Calculated properties

When the (100) CsK2CdF5 surface (Immm) (film thickness 8.7 Å) is calculated with HSE06, the CBM depth below vacuum is 1.1 eV.
When the (11-20) corundum-type Ga2O3 surface (film thickness 5.0 Å) is calculated with HSE06, the CBM depth below vacuum is 4.7 eV. Experimentally, Ga2O3 (C2/m) has an electron affinity of 4 eV.
We ran HSE06 on the (11-20) InAl2PSb2 surface (P3m1) (film thickness 10.7 Å) and found that its CBM depth below vacuum is 4.0 eV.
When the (100) ordered RbCl0.8I0.2 surface (C2/m) (film thickness 13.7 Å) is calculated with HSE12, the CBM depth below vacuum is 0.9 eV.
We ran SOGGA on the (110) GaVO4 surface (Cmcm) (film thickness 4.6 Å) and found that its CBM depth below vacuum is 5.9 eV.
We ran N12 on the (110) ordered Cd0.5Zn0.5S surface (Pmc2_1) (film thickness 10.2 Å) and found that its CBM depth below vacuum is 3.8 eV.
When the (100) Na2ZnSiSe4 surface (I-4) (film thickness 10.0 Å) is calculated with LDA, the CBM depth below vacuum is 3.6 eV.
When a free-standing 2D crystal of TaGaOCl4 (C2) (2L) is calculated with PBEsol, the CBM depth below vacuum is 5.1 eV.
We ran r2SCAN on a free-standing 2D crystal of ordered ZrSe1.5Te0.5 and found that its CBM depth below vacuum is 5.0 eV.
We ran HSE06 on a free-standing 2D crystal of HfZrTi2Se8 and found that its CBM depth below vacuum is 5.2 eV.
When a free-standing 2D crystal of GeSbTe3 (R-3) (layer number N = 1) is calculated with HSE06+D3, the CBM depth below vacuum is 4.0 eV.
When a (100)-oriented slab of BaAl2S4 (about 8 Å thick, orientation given in the ordered crystal's axes, with selenium in place of the outermost sulfur) is calculated with HSE06, the CBM depth below vacuum is 2.6 eV.